{"compound": "oxidation of the Ge–Si bond in Ge(OSiH3)3-SiH3 (a cluster model of native-oxide-covered SiGe) by aqueous H2O2", "system": "3 further explicit waters, etchant at 1 mol/L, multistep oxidation", "method": "ωB97M-V/SMD//B3LYP-D4", "remark": "this method missed its lab check; ωB97M-V's barriers for Ge and SiGe are far above those from measured etch rates", "ΔE‡_elec(gas) contribution to ΔG‡ (25 °C) [kJ mol⁻¹]": 3.4, "continuum solvation term of the activation Gibbs energy ΔG‡ at 25 °C [kJ mol⁻¹]": 14.5, "zero-point correction to the Gibbs free energy barrier at 25 °C [kJ mol⁻¹]": 5.4, "thermal contribution to the activation enthalpy (excluding zero-point energy) at 25 °C [kJ mol⁻¹]": -3.3, "−TΔS contribution to ΔG‡ at 25 °C [kJ mol⁻¹]": 58.7}
{"compound": "CuAu-I ordered InGaAs2", "space_group": "P-4m2", "system": "As on the In site, net spin 0 μB at charge +2 and 1 μB at charge +1", "method": "DD-r²SCAN", "remark": "such barriers missed their lab check, and real ones can be far lower", "classical electron trapping barrier from configuration-coordinate potential energy curves, defect charge +2 before capture [eV]": 0.03, "Marcus barrier for electron capture in charge state +2 [eV]": 0.03, "classical h⁺ capture barrier (CCD curve crossing, q_initial = +1) [eV]": 0.04, "Eb (Marcus), hole capture, q = +1 [eV]": 0.04}
{"compound": "cubic CdS", "space_group": "F-43m", "system": "Zr at the Cd position, with the pure elements as reservoirs", "method": "DFT-HSE06", "remark": "a hybrid suits this metal reservoir poorly; not checked against measurements", "E_form (EF at midgap) [eV]": -2.22, "most stable charge state with the Fermi level at midgap [e]": 2, "defect formation energy of the +2 charge state for EF at the valence band edge [eV]": -4.33, "defect formation energy of the +1 charge state for EF at the valence band edge [eV]": -2.40}
{"compound": "Ta substituted at the Ti position in non-crystalline Ti42C17N41", "system": "mean over sites", "method": "DFT-r2SCAN", "remark": "not checked against measurements; a learned potential made the glass; sites were chosen for an easy hop of the host's atom", "solute–vacancy binding energy for an adjacent Ti vacancy (positive = attraction) [eV]": 0.12, "barrier to jump into a neighbouring Ti vacancy [eV]": 1.99, "activation energy offset from titanium self-diffusion by vacancy hopping (migration energy difference minus vacancy binding energy) [eV]": 0.46}
{"compound": "a 3-layer stack of InSe in AbbA CaaC AccA stacking", "system": "sites lettered from the bottom, anions in capitals", "method": "HSE06 on r²SCAN+rVV10 geometries", "remark": "not checked against measurements", "V_2 − V_1 (mean electrostatic potential at each layer's atoms, layers numbered from the bottom) [mV]": 11.9, "V_3 − V_2 (mean electrostatic potential at each layer's atoms, layers numbered from the bottom) [mV]": -13.3}
{"compound": "an O vacancy in amorphous In-Ga-Zn oxide (In:Ga:Zn = 2:3:1)", "system": "Fermi level at the conduction band minimum, against ½O2", "method": "HISS", "remark": "a learned potential made the glass; not checked against measurements", "root-mean-square deviation of the formation energy from its site average, charge +2 [eV]": 0.81}
{"compound": "gaseous CrOF⁻", "system": "quintet, anion of: fluorooxochromium", "method": "ωB97M-V//ωB97X-D3(BJ)", "electronic energy of the S = 1 state relative to the S = 2 state [eV]": 0.22}
{"compound": "atomic H adsorbed on Co/Si-terminated CoSi(100) precovered with 20.5 Co per nm²", "system": "1.17 nm² cell", "method": "rev-vdW-DF2", "minimum bond length from adsorbed-species hydrogen to surface cobalt [Å]": 1.71}
{"compound": "gas-phase ion-pair formation e⁻ + GaMe3(C2H4) → GaMe2(C2H4)⁺ + CH3⁻ + e⁻", "method": "ωB97M-V//ωB97X-D3(BJ)", "remark": "not checked against measurements", "thermodynamic threshold energy at 0 K [eV]": 8.56}
{"compound": "Mo-terminated A15 Mo3Si(001) / 2.8 O atoms per nm² / Mo2Si-terminated A15 Mo3Si(001) junction", "system": "listed from the bottom up, close-packed rows parallel", "method": "r²SCAN + Landauer transport", "remark": "this method missed its lab check on sharp joins of pure metals; an idealized interface", "RA product [fΩ m²]": 0.651, "mean reflection coefficient for electrons [%]": 34.4, "G/A (Landauer) [×10¹⁵ S/m²]": 0.5282}
{"compound": "cubic LiPdIn2", "space_group": "Fm-3m", "method": "r²SCAN + Boltzmann transport with electron-phonon scattering", "remark": "this method missed its lab check on Hall coefficients for a constant mean free path", "weak-field ordinary Hall coefficient at 295 K [×10⁻¹⁰ m³/C]": 1.23, "phonon-limited Hall mobility μH at 295 K [cm²/(V s)]": 13}
{"compound": "Zn adatom on free-standing 1L 1H-WS2 with one top-face S atom exchanged for O", "method": "r²SCAN+rVV10", "remark": "not checked against measurements", "permeation barrier through the sheet from the upper side, relative to the adsorption site where the atom lands [eV]": 6.18, "crossing barrier from the lower face to the upper face, with the landed adatom as initial state [eV]": 6.03}
{"compound": "Mo (110), bare", "system": "reaction Mo(C6H6)2 → C12H11Mo* + H* (by C-H scission) at a full inhibitor layer of acetic acid (bound by AcOH → C2H3O* + O* + ½ H2; 3.9 per nm²), less one molecule per cell,, 1.54 nm² cell", "method": "rev-vdW-DF2//r²SCAN+rVV10", "remark": "not checked against measurements; a spectator ligand has slipped on or left its metal; an unconfirmed saddle; the inhibitors move aside, over an unknown barrier", "activation barrier relative to the adsorbed state [eV]": 0.13}
{"compound": "tetragonal (P42/nmc) ZrO2 with Ga on 12.5% of the cation sites and compensating vacancies on 3.12% of the O sites", "system": "clamped to the polar phase's (111) plane at +2% biaxial strain, in its own lowest orientation, one quasi-random Zr28Ga4O62 cell", "method": "r²SCAN+rVV10", "remark": "the tetragonal cell is distorted, and is tetragonal only on average", "Bader charge of Ga (average) [e]": 1.98, "Bader charge of Zr (average) [e]": 2.69, "Bader charge of O (average) [e]": -1.34}
{"compound": "MoOBr4 surface species on tetragonal MoSi2(110) with Mo and Si in the outermost layer", "method": "rev-vdW-DF2", "minimum bond length from adsorbed-species molybdenum to surface silicon [Å]": 2.56, "shortest bond between an Mo atom of the adsorbate and an Mo atom of the surface [Å]": 2.92, "minimum bond length from adsorbed-species bromine to surface molybdenum [Å]": 2.60, "minimum bond length from adsorbed-species bromine to surface silicon [Å]": 2.88, "minimum bond length from adsorbed-species oxygen to surface molybdenum [Å]": 2.02, "maximum Mo-Br bond length within the adsorbate [Å]": 2.71}
{"compound": "bare (0001)-oriented ruthenium surface", "system": "C atom (in C3H9Si; bonded to 3 H and Si, and to Ru of the surface; one of 2 alike) of reacted SiHMe3 (split into C3H9Si (on Ru) and H (on Ru)), coverage 0.99 per nm²", "method": "r²SCAN ΔSCF on r²SCAN+rVV10 geometries", "remark": "its lab check passed, but had no case like this; other products may be lower", "Fermi-referenced C 1s XPS binding energy calibrated to a single measured peak [eV]": 283.62}
{"compound": "AlCl2I(ads) on Al3Sc(111) with Al/Sc termination", "method": "optB88-vdW//rev-vdW-DF2", "remark": "the same calculation in rev-vdW-DF2 missed its lab check; some starts fell apart, so it may be short-lived", "adsorbate binding energy (negative = attractive) [eV]": -2.21, "ΔE_form (ref. Al(s), HCl(g), HI(g), H2(g)) [eV]": -5.37}
{"compound": "S + Zr system (two neutral atoms in free space)", "system": "lowest electronic state found, classical scattering by the repulsive part of the potential, by centre-of-mass energy", "method": "scalar-relativistic ωB97M-V", "remark": "not checked against measurements", "σm at 100 eV [Å²]": 3.96, "σm at 300 eV [Å²]": 2.39, "σm at 1000 eV [Å²]": 1.16, "σm at 3000 eV [Å²]": 0.556}
{"compound": "bixbyite In2O3", "space_group": "Ia-3", "system": "vacancy of O, charge +1, spin 1/2, about C1 symmetry", "method": "r²SCAN on HSE06 geometries", "remark": "probably depends on the cell's size", "combined contribution of all indium atoms to the net spin magnetisation [electrons]": 0.46, "combined contribution of all oxygen atoms to the net spin magnetisation [electrons]": 0.54}
{"compound": "single Zr adatom on a free-standing pristine 1H-MoSe2 monolayer", "method": "RPBE on r²SCAN+rVV10 geometries", "remark": "not checked against measurements; assumes that the spin changes freely; a lower state that displaces an atom of the sheet isn't counted", "ΔE‡ for passage through the sheet from the most stable site [eV]": 0.87}
{"compound": "conversion of adsorbed NbBr5 and adsorbed SiI3 into adsorbed NbBr4 and adsorbed SiBrI3 on Si-terminated NbSi2(10-12)", "method": "r²SCAN+rVV10//rev-vdW-DF2", "remark": "the same calculation in rev-vdW-DF2 missed its lab check; further bonds break past the saddle", "energy barrier measured from the isolated adsorbed reactants [eV]": 1.07}
{"compound": "an O vacancy in a stack of monoclinic ZrO2(010) between TiN(001) electrodes", "system": "2.0 Å from the electrode's outer plane at interface 2, at a site bonded to 1 Ti + 2 Zr, 9.2×10¹³ per cm²", "method": "DFT-r2SCAN", "remark": "one site in one model; includes a wider rearrangement of the stack; not checked against measurements", "formation energy with EF at the electrode Fermi level, relative to O2 molecules [eV]": 5.46, "scavenging energy to move this site's O into the electrode (negative if favourable) (on an inner site of the electrode's N in its middle plane, which is pushed towards the interface or into it) [eV]": 6.95, "O scavenging energy, site to pre-existing electrode N vacancy (negative if favorable) [eV]": 0.89, "O transfer energy from this site to the nearer interface (negative = favourable) [eV]": -0.17}
{"compound": "rutile SnO2", "space_group": "P42/mnm", "system": "interstitial Ti, in the growth that favours it most, with chemical potentials relative to the elements of -4.39 eV for Ti", "method": "r²SCAN with HSE06 band edges", "remark": "a lower state may be missing; an unsure finite-size correction; not checked against measurements", "defect formation energy of the +4 charge state for EF at the valence band edge [eV]": -6.04, "defect formation energy of the +3 charge state for EF at the valence band edge [eV]": -3.93, "E_form (EF at midgap) [eV]": -0.34}
{"compound": "cubic Rh", "space_group": "Fm-3m", "system": "Pb substituting for Rh at an intrinsic stacking fault (ISF) on (111)", "method": "DFT-r2SCAN", "remark": "not checked against measurements", "segregation energy at the site closest to the fault plane (negative = bound) [eV]": -0.108}